{"compound": "Mo1 Se2 Te2 Zr1", "space_group": "Cm", "system": "+2% uniaxial deformation along [001]", "method": "PBE+D3(BJ)", "mean atomic volume [Å³/atom]": 24.1}